Computed values

A surface Hf atom (bonded to 6 O, and to F of the adsorbate; 0.9 Å below the adsorbate-free surface's top heavy atom; one of 3 alike) beside reacted SF4 (split into F3S (on Hf and O) and F (on Hf)) on pristine (-111) facet of m-HfO2 (adsorbate coverage of 0.76 per nm²) was studied in PBEsol ΔSCF on r2SCAN+rVV10 geometries (remark: its lab check passed, but had no case like this; its calibration, in a metal, may not carry over; other products may be lower; less sure for a transition metal in a compound), where its binding energy Eb of the hafnium 4f7/2 level with respect to the vacuum level of the surface without adsorbates (calibrated to one measured line) equals 21.37 eV.